- Heusler HfPd2Sn: r2SCAN meta-GGA N(E) within ~0.2 eV of EF 0.377 states/eV per atom, average vF 5.538 10⁵ m/s
- trigonal KNaZn2P2 (space group #164): SOGGA (remark: without LO-TO splitting) highest optical phonon frequency at Γ 340 1/cm